DFT results

Task: estimate the DFT-r2SCAN result for orthorhombic samarium oxycarbonate (Sm2O2(CO3)) (space group Cmcm, orthorhombic).
Answer: enthalpy of formation -3.0 eV atom⁻¹

Q: What does DFT-r2SCAN give for NaBC (space group P-6m2)?
A: The enthalpy of formation is -0.1 eV atom⁻¹.

Task: estimate the r²SCAN+rVV10 result for 2H-VSe2 (space group P63/mmc).
Answer: enthalpy of formation -0.8 eV atom⁻¹

Q: What does DFT-r2SCAN give for trigonal Cu2TaF8 (space group P-3m1, trigonal)?
A: The enthalpy of formation is -2.5 eV atom⁻¹.

Q: What does r²SCAN+rVV10 give for rhombohedral ZrSnSe2 (space group R-3m, rhombohedral)?
A: The enthalpy of formation is -1.0 eV atom⁻¹.

Q: What does DFT-r2SCAN give for hexagonal Ti6PdSb2 (space group P-62m, hexagonal)?
A: The enthalpy of formation is -0.5 eV atom⁻¹.

Q: What does DFT-r2SCAN give for monoclinic Y2Ti4Al3N3 (space group C2/c, monoclinic)?
A: The enthalpy of formation is -1.3 eV atom⁻¹.

Task: estimate the r²SCAN+U result for monoclinic ordered CrSn0.5Ge0.5O4 (space group C2/m, monoclinic).
Answer: enthalpy of formation -1.9 eV atom⁻¹

Q: What does DFT-r2SCAN give for rhombohedral Li3Al3SiO8 (space group R-3m, rhombohedral)?
A: The enthalpy of formation is -2.9 eV atom⁻¹.

Q: What does r²SCAN+rVV10 give for monoclinic C18H10Cr2O6 (space group P21/c, monoclinic)?
A: The enthalpy of formation is -0.3 eV atom⁻¹.

Task: estimate the r²SCAN+rVV10 result for orthorhombic CaEuCl4 (space group Cmmm, orthorhombic).
Answer: enthalpy of formation -2.8 eV atom⁻¹

Task: estimate the DFT-r2SCAN result for trigonal InNbSeS (space group P3m1, trigonal).
Answer: enthalpy of formation -0.9 eV atom⁻¹

Task: estimate the DFT-r2SCAN result for Pa2NHTe2 (space group Ibam).
Answer: enthalpy of formation -1.3 eV atom⁻¹

Task: estimate the DFT-r2SCAN result for W7Cr6 (space group R-3m).
Answer: enthalpy of formation 0.3 eV atom⁻¹

Q: What does DFT-r2SCAN give for cubic Mo3PtN (space group Pm-3m, cubic)?
A: The enthalpy of formation is -0.3 eV atom⁻¹.

Q: What does DFT-r2SCAN give for monoclinic Rb2BrF6 (space group C2/m, monoclinic)?
A: The enthalpy of formation is -1.9 eV atom⁻¹.